{"compound": "ScGe3S6H3", "space_group": "R3m", "method": "WC", "CBM effective mass [m0]": 0.67}
{"compound": "Zn2SnPbTe4", "space_group": "P3m1", "method": "PBEsol", "V/N [Å3/atom]": 34.7}